orthorhombic indium bromide (InBr) [Cmcm], neutral In-site vacancy, 24 atoms per supercell / DFT (PBEsol) / average nearest-neighbor outward relaxation at the defect site 0.022 Å / largest displacement magnitude among host-lattice atoms 0.104 Å
GeO2 [C2/m], (001) surface, 10.6 Å film / r2SCAN meta-GGA / EA 5.37 eV
tetragonal PbTiO3 [P4mm], Ce substituting for Ti, 25% Ce / HSE06 hybrid DFT / calculated largest energy gap near the Fermi level 2.778 eV / calculated energy separation between the highest filled and lowest empty states 2.778 eV
monoclinic scandium indium gallium oxide (ScIn3Ga4O12) [C2/m] / MACE-MPA-0 (machine-learned potential) / enthalpy of formation -2.11 eV per atom